When Bi<sub>2</sub>O<sub>6</sub>TiZn (Amm2, No. 38) is calculated with r2SCAN (remark: has imaginary modes), the most imaginary phonon frequency is -98 cm-1, the highest phonon frequency is 788 cm-1 and the highest longitudinal phonon frequency at gamma is 723 cm-1.
When electrons in K<sub>2</sub>P<sub>2</sub>Pd (Cmcm, No. 63) is calculated with HSE06 + spin-orbit coupling, the Seebeck coefficient at 900 K (doping 1e+18 per cm³) is -816 μV/K, the Seebeck coefficient at 900 K (doping 1e+19 per cm³) is -618 μV/K, the Seebeck coefficient at 900 K (doping 1e+20 per cm³) is -420 μV/K and the Seebeck coefficient at 900 K (doping 1e+21 per cm³) is -222 μV/K.